Simulation summary

Zr$_{11}$VO$_{24}$ (space group #1); derived from displacements and Berry phases for the dielectric response (r²SCAN); mean frequency of the polar vibrations: 290 cm⁻¹
Fe$_{3}$CrV$_{4}$O$_{16}$ (space group #5); derived from displacements and Berry phases for the dielectric response (r²SCAN+U); mean frequency of the polar vibrations: 266 cm⁻¹
SrNi$_{4}$O$_{8}$ (space group #166); derived from displacements and Berry phases for the dielectric response (r²SCAN+U); mean frequency of the polar vibrations: 172 cm⁻¹
orthorhombic Gd$_{2}$TiO$_{5}$; derived from displacements and Berry phases for the dielectric response (r²SCAN+U); mean frequency of the polar vibrations: 255 cm⁻¹